Calculated properties

[r2SCAN] NbCo₂Al (P4/mmm): D(E) averaged from about 0.2 eV below to about 0.2 eV above E_F = 0.672 states/eV per atom, mean Fermi speed = 4.229 10⁵ m/s
[revPBE] PdNi₂ (P3̄m1), (112̄0)-oriented surface, 6.6 Å thick: magnetization M = 0.6 μB/atom
[rSCAN] ScVSi₂ (Pmn2₁), (100)-oriented surface, 7.2 Å thick: WF = 4.0 eV
[PBEsol] MgZn₄O₅ (Imm2), neutral zinc vacancy (VZn) (site 1 of 2), 30-atom supercell (remark: doubtful: the moment doesn't fit the electron count, so bands are partly filled on this k-mesh): total spin moment m_s of the cell = 1.76 μB, maximum spin magnetic moment on a single atom = 0.242 μB